Computed values

1. α-ZrNI: a calculation of effective masses (r2SCAN on HSE06+D3's structure, without spin-orbit coupling) (remark: or more) maximum directional electron effective mass 50 m_0
2. tetragonal NbTaS (P4/nmm, No. 129): DFT-r2SCAN degree of current spin polarization (negative when minority-spin dominated) 0.0 %, minimum directional plasma frequency 2.19 eV, max. eigenvalue of the ωp tensor 3.65 eV, ρλ product 19.9 10⁻¹⁶ Ω m², resistivity–mean free path product along the most favorable axis 15.9 10⁻¹⁶ Ω m², resistivity scaling figure of merit ρ0 × λ (worst axis) 39.5 10⁻¹⁶ Ω m²
3. triclinic Hf2Te4O11Cl2 (P-1, No. 2): r2SCAN+rVV10 ρ_calc 5.85 g/cc, decomposition energy ΔEd (compound minus competing phases) -20 meV atom⁻¹, cohesive energy per atom 5.00 eV atom⁻¹
4. monoclinic Ge3TeI2Br2 (Cm, No. 8): r2SCAN+rVV10 magnetic moment 0.0 μB/atom
5. rhombohedral Mo6HoSe6S2 (R-3, No. 148): r2SCAN+rVV10, from the Fermi surface average unscreened plasma frequency 1.37 eV
6. trigonal Ca3Li3As2N (P31m, No. 157): DFT-r2SCAN ρ_calc 3.00 g/cc, cohesive energy per atom 3.36 eV atom⁻¹
7. trigonal ScZn2RbS4 (P-3m1, No. 164): DFT-HSE06 calculated Eg 2.9 eV
8. tetragonal Ga2PtSe4 (I4/m, No. 87): r2SCAN+rVV10 volume per atom 23 Å3/atom